LaHg5 [P6/mmm] by DFT-PBEsol → crystallographic density Dx 12.74 g cm⁻³, ⟨dNN⟩ 3.026 angstrom, a-axis lattice constant 5.804 angstrom, c-axis lattice parameter 5.100 angstrom, mean first-shell distance at the Hg site 3.001 angstrom
cubic perovskite BaTiO3, ε_biax = -2.4% in the (001) plane by DFT-PBEsol → crystallographic density Dx 6.374 g cm⁻³, ⟨dNN⟩ 2.115 angstrom, distance from barium to the closest atom in its first coordination shell 2.741 angstrom, maximum first-shell bond length around barium 2.800 angstrom, perpendicular strain ε⊥ along the (001) normal 1.773 %; vs measured: unstrained BaTiO3 (cubic, Pm-3m): density 6.02 g/cm³
LiYSe2 [R-3m] by DFT-PBEsol → crystallographic density Dx 4.736 g cm⁻³, ⟨dNN⟩ 2.803 angstrom, a-axis lattice constant 4.012 angstrom, c-axis lattice parameter 19.16 angstrom, average nearest-neighbor distance at the 6-coordinate Y site 2.833 angstrom
SnO2 [P6222] by DFT-PBEsol → crystallographic density Dx 3.707 g cm⁻³, ⟨dNN⟩ 1.929 angstrom, a-axis lattice constant 5.968 angstrom, c-axis lattice parameter 6.567 angstrom, average nearest-neighbor distance at the 4-coordinate Sn site 1.929 angstrom; vs measured: SnO2 (cassiterite, P42/mnm): density 6.9 g/cm³ (average for mineral)